Calculations on gaseous Co(MeCp)2 (name: bis(methylcyclopentadienyl)cobalt) with G0W0@ωB97X-D3(BJ)//ωB97X-D3(BJ) (remark: not checked against measurements) yield an E_B of occupied level 19 (numbered from the HOMO, degenerate levels grouped) of 13.2 eV, an E_B of occupied level 20 (numbered from the HOMO, degenerate levels grouped) of 13.4 eV, an E_B of occupied level 21 (numbered from the HOMO, degenerate levels grouped) of 13.6 eV, an E_B of occupied level 22 (numbered from the HOMO, degenerate levels grouped) of 13.8 eV, an E_B of occupied level 23 (numbered from the HOMO, degenerate levels grouped) of 14.2 eV and an E_B of occupied level 24 (numbered from the HOMO, degenerate levels grouped) of 14.2 eV.

With G0W0@ωB97X-D3(BJ)//ωB97X-D3(BJ), we obtain for gaseous NiH(dmamp) (name: (1-dimethylamino-2-methyl-2-propoxo)hydridonickel) (remark: not checked against measurements) an E_B of occupied level 19 (numbered from the HOMO, degenerate levels grouped) of 12.9 eV, an E_B of occupied level 20 (numbered from the HOMO, degenerate levels grouped) of 12.9 eV, an E_B of occupied level 21 (numbered from the HOMO, degenerate levels grouped) of 13.0 eV, an E_B of occupied level 22 (numbered from the HOMO, degenerate levels grouped) of 13.4 eV, an E_B of occupied level 23 (numbered from the HOMO, degenerate levels grouped) of 13.4 eV and an E_B of occupied level 24 (numbered from the HOMO, degenerate levels grouped) of 13.8 eV.

With G0W0@ωB97X-D3(BJ)//ωB97X-D3(BJ), we obtain for gaseous YCl2(NEtMe) (name: dichloro(ethylmethylamido)yttrium) (remark: not checked against measurements) an E_B of occupied level 19 (numbered from the HOMO, degenerate levels grouped) of 33.0 eV.

Calculations on gaseous TeO2Br (name: bromodioxotellurium) with G0W0@ωB97X-D3(BJ)//ωB97X-D3(BJ) (remark: not checked against measurements) yield an E_B of occupied level 19 (numbered from the HOMO, degenerate levels grouped) of 29.5 eV, an E_B of occupied level 20 (numbered from the HOMO, degenerate levels grouped) of 30.0 eV and an E_B of occupied level 21 (numbered from the HOMO, degenerate levels grouped) of 30.8 eV.

Calculations on gaseous c-C5F8 (name: octafluorocyclopentene) with G0W0@ωB97X-D3(BJ)//ωB97X-D3(BJ) (remark: not checked against measurements) yield an E_B of occupied level 19 (numbered from the HOMO, degenerate levels grouped) of 29.0 eV, an E_B of occupied level 20 (numbered from the HOMO, degenerate levels grouped) of 38.7 eV, an E_B of occupied level 21 (numbered from the HOMO, degenerate levels grouped) of 40.1 eV and an E_B of occupied level 22 (numbered from the HOMO, degenerate levels grouped) of 40.9 eV.

With G0W0@ωB97X-D3(BJ)//ωB97X-D3(BJ), we obtain for gaseous WPhF5 (name: pentafluoro(phenyl)tungsten) (remark: not checked against measurements) an E_B of occupied level 19 (numbered from the HOMO, degenerate levels grouped) of 20.1 eV, an E_B of occupied level 20 (numbered from the HOMO, degenerate levels grouped) of 24.0 eV, an E_B of occupied level 21 (numbered from the HOMO, degenerate levels grouped) of 26.9 eV, an E_B of occupied level 22 (numbered from the HOMO, degenerate levels grouped) of 36.3 eV and an E_B of occupied level 23 (numbered from the HOMO, degenerate levels grouped) of 37.3 eV.

Calculations on gaseous Fe(CO)3(CNMe) (name: tricarbonyl(methyl isocyanide)iron) with G0W0@ωB97X-D3(BJ)//ωB97X-D3(BJ) (remark: not checked against measurements; a ground state's spin is unsure) yield an E_B of occupied level 19 (numbered from the HOMO, degenerate levels grouped) of 30.7 eV and an E_B of occupied level 20 (numbered from the HOMO, degenerate levels grouped) of 33.9 eV.

Calculations on gaseous PCl2(NiPr2) (name: dichloro(diisopropylamino)phosphine) with G0W0@ωB97X-D3(BJ)//ωB97X-D3(BJ) (remark: not checked against measurements) yield an E_B of occupied level 19 (numbered from the HOMO, degenerate levels grouped) of 20.1 eV, an E_B of occupied level 20 (numbered from the HOMO, degenerate levels grouped) of 20.4 eV, an E_B of occupied level 21 (numbered from the HOMO, degenerate levels grouped) of 22.7 eV, an E_B of occupied level 22 (numbered from the HOMO, degenerate levels grouped) of 24.0 eV, an E_B of occupied level 23 (numbered from the HOMO, degenerate levels grouped) of 24.6 eV and an E_B of occupied level 24 (numbered from the HOMO, degenerate levels grouped) of 25.4 eV.

Calculations on gaseous Mn(CF3)(CO)5 (name: pentacarbonyl(trifluoromethyl)manganese) with G0W0@ωB97X-D3(BJ)//ωB97X-D3(BJ) (remark: not checked against measurements) yield an E_B of occupied level 19 (numbered from the HOMO, degenerate levels grouped) of 36.7 eV and an E_B of occupied level 20 (numbered from the HOMO, degenerate levels grouped) of 39.4 eV.

Calculations on gaseous InCl(NEtMe) (name: chloro(ethylmethylamido)indium) with G0W0@ωB97X-D3(BJ)//ωB97X-D3(BJ) (remark: not checked against measurements) yield an E_B of occupied level 19 (numbered from the HOMO, degenerate levels grouped) of 19.6 eV, an E_B of occupied level 20 (numbered from the HOMO, degenerate levels grouped) of 20.0 eV, an E_B of occupied level 21 (numbered from the HOMO, degenerate levels grouped) of 22.0 eV, an E_B of occupied level 22 (numbered from the HOMO, degenerate levels grouped) of 22.8 eV, an E_B of occupied level 23 (numbered from the HOMO, degenerate levels grouped) of 23.8 eV and an E_B of occupied level 24 (numbered from the HOMO, degenerate levels grouped) of 24.1 eV.

With G0W0@ωB97X-D3(BJ)//ωB97X-D3(BJ), we obtain for gaseous ZrCl3(OiPr) (name: trichloro(isopropoxo)zirconium) (remark: not checked against measurements) an E_B of occupied level 19 (numbered from the HOMO, degenerate levels grouped) of 38.5 eV.